orthorhombic ordered TiGa0.5Al0.5 (Cmmm) | DFT-PBE | first-shell Al bond distance (max.): 2.835 Å
trigonal C5Si (P3m1), -0.75% equibiaxial strain in (0001) | non-SCC DFTB+LJ (tight binding) | electron effective mass: 0.57 m0
tetragonal Cd2ZnS2Se (I-4m2), +0.5% equibiaxial strain in (001) | WC | calculated energy band gap: 0.92 eV
tetragonal MoNi (P4/mmm), -0.8% equibiaxial strain in (001) | DFT (LDA) | N(E) within ~0.2 eV of EF: 1.066 states/eV per atom | average Fermi velocity: 3.974 10⁵ m/s | energy relative to the unstrained structure: 1.833 meV atom⁻¹ | average of the two in-plane principal stresses (tension taken as positive): -2.435 GPa
monoclinic ordered SnS1.75Se0.25 (Cm), uniaxial strain ε = -2% along [001] | PBE+D3(BJ) | energy relative to the unstrained structure: 3.310 meV atom⁻¹ | σ_uniaxial (tensile > 0): -2.285 GPa
Ge2SbInTe5 (P3m1) | rev-vdW-DF2 | ΔEf: -0.14 eV/atom
α-PbO2-type magnesium fluoride | CHGNet 0.3.0 (machine-learned potential) | bulk elastic modulus: 84 GPa; vs lab value: bulk modulus = 69 GPa (α-PbO2 type)
orthorhombic VCl2I2 (Cmmm) | rev-vdW-DF2 | V/N: 28.2 A^3/atom
trigonal SnSi2 (P3m1) | DFT-PBEsol | N(E) within ~0.4 eV of EF: 0.099 states/eV per atom
rhombohedral Mo4CoNi (R-3m), at 1.5 GPa | DFT-PBE | N(E) within ~0.2 eV of EF: 1.273 states/eV per atom
B2 HfOs | WC (remark: doubtful) | average Fermi velocity: 6.821 10⁵ m/s
monoclinic SnSi11 (Cm), -1.5% equibiaxial strain in (001) | SevenNet-l3i5 (machine-learned potential) | energy relative to the unstrained structure: 4.027 meV atom⁻¹ | average of the two in-plane principal stresses (tension taken as positive): -2.011 GPa